First-principles data

an α-In2Se3-type monolayer of In2O3, in a form that is polar, but stacked as AbBaC, on the polar form's lattice; DFT (PBEsol) (remark: not checked against measurements); E − E<sub>polar</sub> -1.01 meV per 5-atom cell
amorphous In-Ga-Zn-O (In:Ga:Zn = 4:2:3), O atom (neighbours Ga at 1.83 Å (which has 4 O), Zn at 2.00 Å (4 O), In at 2.11 Å (5 O); 2.72 Å from the defect) at an O vacancy (charge 0; the missing O was bonded to 2 In and 2 Zn; nearest metals Zn at 1.8 Å, In at 1.9 Å, Zn at 2.1 Å, In at 2.4 Å and Ga at 3.4 Å), 1 eV broadening applied, energy calibrant: measured ZnO peak; r²SCAN with a full core hole (remark: not checked against measurements; a learned potential made the glass); cross section at the 1st of 5 maxima in the O K-edge NEXAFS spectrum 0.73 Mb; peak absorption cross section at the oxygen K edge (2nd peak out of 5) 0.71 Mb; σ<sub>peak</sub> (O K-edge XAS, peak 3 of 5) 0.65 Mb; O K-edge XAS intensity at the top of peak 4 of 5 (as a cross section) 0.58 Mb; O K-edge XAS intensity at the top of peak 5 of 5 (as a cross section) 0.45 Mb
m-HfO<sub>2</sub>, F incorporated on the O sublattice paired with Y incorporated on the Hf sublattice, charge 0, on the O site with 3 Hf at 2.04 to 2.14 Å, atom: F with 2 Hf at 2.11 to 2.24 Å, 1 Y at 2.24 Å and 3 O at 2.48 to 2.72 Å, part of the defect; HSE06 ΔSCF on r²SCAN geometries (remark: such values missed their lab check, which had only other elements); F 1s core-level binding energy shift relative to substitutional F on the O site in charge state +1 -0.31 eV
alpha-Al<sub>2</sub>O<sub>3</sub>, C incorporated on the O sublattice paired with Zr incorporated on the Al sublattice, charge 0, spin 1/2, about C1 symmetry, nucleus: Al with 6 O at 1.85 to 1.98 Å, 4.56 Å from the atom with the most spin; hybrid DFT (HSE06); ²⁷Al quadrupolar coupling constant 2.17 MHz; η<sub>EFG</sub> 0.45; Voronoi spin population of the atom 0.003 electrons; s-orbital spin population in the atom's PAW sphere 0.001 electrons; spin-up minus spin-down p occupation in the atom's PAW sphere 0.001 electrons; d-projected spin magnetization within the atom's PAW sphere 0.001 electrons
•Ge≡Ge3 defect near the GeO<sub>2</sub>/Ge(001) interface, 0.9 Å into the Ge from interface 1, total charge 0, reaction: Ge-Cl + H2O → Ge-OH + HCl; RPBE + transition-state theory with a kT/h prefactor (remark: one path at one site in one model; not checked against measurements); log₁₀ of the forward reaction rate (s⁻¹) including zero-point energy at 125 °C 4.0; log₁₀ of the forward reaction rate (s⁻¹) including zero-point energy at 400 °C 7.9
OsSi (space group Pm-3m), interstitial N next to a vacancy of Si; PBEsol + defect scattering theory (remark: not checked against measurements; spin-orbit coupling would change it); dilute-limit defect resistivity per at.% 16.1 μΩ cm per at.%
non-crystalline GeS<sub>2</sub>, one CO molecule; transition-state theory on PBE0-D3(BJ) on r²SCAN+rVV10 geometries (remark: not checked against measurements; a learned potential made the glass; uncertain by an order of magnitude or more; a real film may be far more permeable; in some cells the barrier is only a lower bound for its path, or one of the path's saddles is unconfirmed, so the barrier may be too low); log10 permeability in mol/(m s Pa) at 25 °C (dilute-gas limit, median of 5 cells) -23.3; log10 permeability in mol/(m s Pa) at 200 °C (dilute-gas limit, median of 5 cells) -20.2; log10 permeability in mol/(m s Pa) at 400 °C (dilute-gas limit, median of 5 cells) -18.5
amorphous In-Ga oxide (In:Ga = 1:5), O atom (bonded to 1 In and 2 Ga at 1.84 to 2.09 Å), defect-free, quenched sample 6; HSE06 on r²SCAN geometries (remark: such values missed their lab check; a learned potential made the glass); C_Q(¹⁷O) 6.07 MHz
3-monolayer-thick MoS<sub>2</sub> film stacked as AbA CaC AbA, stacking written from the bottom layer up, anion sites capitalized; optB86b-vdW (remark: not checked against measurements; this method probably binds layers somewhat too strongly); interlayer adhesion energy per interface 25.17 meV/Å²
rhombohedral Bi<sub>2</sub>Se<sub>3</sub>, Sn incorporated on the Se sublattice, 6c site, 3-fold coordinated by bismuth, average site–Bi distance 2.85 Å; r²SCAN+rVV10 (remark: this charge state isn't settled); minimum Sn–Se interatomic distance in charge state +4 2.69 Å; Sn dopant offset from the lattice site at q = +4 1.29 Å; minimum Sn–Se interatomic distance in charge state +3 2.72 Å; Sn dopant offset from the lattice site at q = +3 1.25 Å; minimum Sn–Se interatomic distance in charge state 0 2.76 Å; Sn dopant offset from the lattice site at q = 0 0.60 Å
a-Ga-Zn-O (cation ratio Ga:Zn = 1:1), O atom (bonded to 3 Ga and 1 Zn at 1.92 to 2.10 Å), defect-free, melt-quenched sample 3; HSE06 on r²SCAN geometries (remark: such values missed their lab check; a learned potential made the glass); C_Q(¹⁷O) -3.15 MHz
a-In-Zn-O (cation ratio In:Zn = 1:3), Zn atom (bonded to 4 O; 3.66 Å from the defect) (the lower in coupling of 2 such) at interstitial H (charge +1; as a hydroxyl; nearest metals Zn at 2.3 Å, Zn at 2.4 Å, Zn at 2.5 Å, Zn at 2.8 Å and In at 3.3 Å); HSE06 on r²SCAN geometries (remark: such values missed their lab check; a learned potential made the glass; includes a lasting rearrangement of the glass); electric quadrupole interaction constant C_Q(⁶⁷Zn) -28.2 MHz
tantalum aluminum carbide (Ta<sub>2</sub>AlC) (space group P6<sub>3</sub>/mmc, hexagonal), Zn<sub>i</sub> diffusion; PBEsol on r²SCAN geometries (remark: not checked against measurements); E<sub>m</sub> in the (001) plane 0.53 eV; upper-bound activation energy for migration in three dimensions 8.71 eV; formation energy of the highest transition state for Zn migration, referenced to bulk Zn 1.92 eV
clean wz-ZnO(10-10) surface, C atom (in C4H10N; bonded to 2 H, N and C; one of 2 alike) of the adsorbed product of the step SiH2(NEt2)2 → SiH2(NEt2)* + NEt2*, adsorption density 0.75 nm⁻²; r²SCAN on r²SCAN+rVV10 geometries (remark: the product may have lower forms); net Bader charge of the carbon atom in the ground state 0.37 e; Bader atomic charge q(C) in the core-hole final state, hole charge counted -0.73 e; ΔN<sub>Bader</sub> of the adsorbate (core-hole state minus ground state, overestimates charge transfer) 0.22; peak-to-peak variation of the initial-state carbon 1s shift among like atoms 0.32 eV
Al2Ti (space group Cmmm), randomly placed Ti atoms on Al sites, 6.2 per 100 lattice sites, or 9% of the Al sites, begun with parallel moments, atoms at rest, averaged over directions, two spin channels in parallel; LDA + Kubo-Greenwood on PBEsol geometries (remark: spin mixing could raise it; relaxed without spin); ρ<sub>0</sub> 133 micro-ohm cm; ratio of residual resistivity ρ<sub>0</sub> to defect content 21 μΩ cm per % of sites
C (space group Fd-3m, cubic), Ge at a substitutional site paired with a single vacancy, charge +1, spin 1/2, about C2h symmetry, nucleus: C with 4 C at 1.53 to 1.56 Å, 1.53 Å from the atom with the most spin, mean of 2 alike; r²SCAN on HSE06 geometries (remark: in a test radical the isotropic part was over 25% off the all-electron value); A<sub>iso</sub>(¹³C) -7.87 MHz; anisotropic ¹³C HFC A<sub>aniso</sub> (A∥ = A<sub>iso</sub> + 2A_aniso) 0.80 MHz
reaction Ir(hfac)(CO)2* → Ir(hfac)(CO)* + CO* on Ir(211) precovered with 5.5 CH3 per nm², 1.82 nm² cell, hfac: hexafluoroacetylacetonate; harmonic transition-state theory on optB88-vdW//rev-vdW-DF2 (remark: the same calculation in rev-vdW-DF2 missed its lab check on clean surfaces' barriers; the saddle has no imaginary mode on a rigid slab; may be too fast, as any rise to the separated fragments isn't counted); base-10 logarithm of the forward reaction rate constant in s⁻¹ at 200 °C 12.6; base-10 logarithm of the forward reaction rate constant in s⁻¹ at 300 °C 12.6; base-10 logarithm of the forward reaction rate constant in s⁻¹ at 400 °C 12.5; log10 of the probability of reaction per impinging gas molecule at 300 °C, provided the layer does not block it 0.0
amorphous In-Zn oxide (In:Zn = 2:1), O atom (neighbours In at 2.12 Å (which has 5 O), In at 2.15 Å (6 O), In at 2.39 Å (6 O), In at 2.40 Å (6 O)), defect-free, quenched sample 2, 1 eV broadening, energy scale calibrated to ZnO's measured peak; r²SCAN with a full core hole (remark: such values missed their lab check; a learned potential made the glass); O K-edge onset energy (σ = 0.25 Mb) 531.38 eV; centre of gravity of the oxygen K-edge X-ray absorption spectrum over 528–548 eV 537.73 eV; photon energy of the 1st of 3 absorption maxima at the oxygen K edge 533.2 eV; hν at the 2nd of 3 O K-edge absorption maxima 537.2 eV; hν at O K-edge XAS peak 3 of 3 539.6 eV
tetragonal (P42/nmc) ZrO2 with Si on 6.25% of the cation sites and Ti on 6.25% of the cation sites, stress-free, one quasi-random Zr28Si2Ti2O64 cell; DFT (PBEsol) (remark: the same calculation in r2SCAN+rVV10 missed its lab check; the monoclinic phase is strongly distorted); energy relative to the monoclinic phase 7.0 meV per formula unit
I elimination from adsorbed SiH<sub>2</sub>I<sub>2</sub> to adsorbed SiH<sub>2</sub>I on Si-terminated CoSi<sub>2</sub>(111) carrying 4.0 Cp/nm², slab cell with a surface area of 1.49 nm²; harmonic transition-state theory on optB88-vdW//rev-vdW-DF2 (remark: the same calculation in rev-vdW-DF2 missed its lab check on clean surfaces' barriers; the layer has a lower arrangement that the search missed; a lower path may have been missed; no saddle, and the path may rise further); base-10 logarithm of the forward reaction rate constant in s⁻¹ at 200 °C -1.8; base-10 logarithm of the forward reaction rate constant in s⁻¹ at 300 °C 0.8; base-10 logarithm of the forward reaction rate constant in s⁻¹ at 400 °C 2.6; log10 of the probability of reaction per impinging gas molecule at 300 °C, provided the layer does not block it -9.9
solid Sc(C11H20NO2)3 (C11H20NO2 has SMILES COCCN=C(C)C=C([O-])C(C)(C)C), P-1 molecular solid, 2 f.u. in each primitive cell, hypothetical packing borrowed from the analogous erbium compound; r²SCAN-D4//rev-vdW-DF2 (remark: the same calculation in rev-vdW-DF2 missed its lab check on differences between like compounds); E<sub>sub</sub> (no ZPE or thermal corrections) 156.6 kJ/mol; subl. enthalpy (298 K, ΔE<sub>static</sub> − 2RT approximation) 151.6 kJ/mol; D4 dispersion correction to the static sublimation energy 121.5 kJ/mol
gaseous RuH3(SiHCl2)(PF3)3; ωB97X-D3(BJ); μ 3.26 D
gaseous InBr3(OMe2), name: tribromo(dimethyl ether)indium; G0W0@ωB97X-D3(BJ)//ωB97X-D3(BJ) (remark: not checked against measurements); binding energy of occupied level 20, counted from the highest, with levels of like energy grouped 33.7 eV
pristine Ti(0001), N atom (in H3N2; bonded to H and N, and to 3 Ti of the surface) of the adsorbed product of the step N2H4 → NHNH2* + H* (N2H4 dissociates at a bond to H), adsorption density 0.84 nm⁻²; RPBE ΔSCF on r²SCAN+rVV10 geometries (remark: not checked against measurements; the product may have lower forms); N 1s binding energy shift with respect to N bound to 2 H and another N in gaseous N<sub>2</sub>H<sub>4</sub> (adsorbate-free surface's work function added) -2.46 eV